| compound | symmetry | case | method | computed energy band gap [eV] |
|---|---|---|---|---|
| cubic PtPd₃ | Pm3̄m, No. 221 | cell parameters taken from PtNi₃ | rSCAN | 0.0 |
| VSe4 | P4/mcc | - | HSE06 | 0.0 |
| hexagonal SrHSI | P6₃mc, No. 186 | cell parameters taken from SrHSBr | MN15 | 5.9 |
| trigonal Pt₅Se₆Te₄ | P3m1, No. 156 | - | r2SCAN+D3(BJ) | 0.0 |
| PbTiO3 | R3c | - | PBEsol0 | 4.1 |
| ZnHfAs2 | R-3m | - | r2SCAN | 0.0 |
| BaPt2Li4 | I4/mmm | on the lattice of BaPt2Au4 | HSE06 | 0.0 |
| BeCd2ZnTe4 | R3m | - | LDA+U | 0.8 |